Computed values

The V_{Ni}^{0} defect (site 3 of 3) in PtNi5Al6 (space group Cmmm, #65) (36-atom cell) was studied in HISS, where its density of states within about 0.4 eV of the Fermi level equals 0.274 states/eV per atom.
Within WC, the (11-20) surface plane of B8 aluminum phosphide (5.4 Å film) is found to have a density of states within about 0.4 eV of the Fermi level of 0.351 states/eV per atom.
Within r²SCAN, Ca2Pt3PdGe4 (space group P-4m2, #115) is found to have a density of states within about 0.4 eV of the Fermi level of 0.422 states/eV per atom.
The V_{Sr}^{0} defect in SrAuF4 (space group I4/mcm, #140) (24-atom cell) was studied in optB88-vdW, where its density of states within about 0.4 eV of the Fermi level equals 0.454 states/eV per atom.